Simulation summary

HZO [Pc], nearest-neighbor Al_{Zr}–C_{O} pair, polar orthorhombic phase, Hf and Zr in alternate (001) planes, charge 0, spin 1/2, on the O site with 1 Hf and 2 Zr at a mean 2.11 Å, about C1 symmetry, nucleus: O with 2 Hf at 2.03 to 2.14 Å and 1 Zr at 2.09 Å, 2.73 Å from the atom with the most spin | r2SCAN on HSE06 geometries (remark: in a test radical the isotropic part was over 25% off the all-electron value) | isotropic ¹⁷O HFCC -12.1 MHz | electron–nuclear dipolar coupling constant T for ¹⁷O (A∥ = A_iso + 2T) -4.44 MHz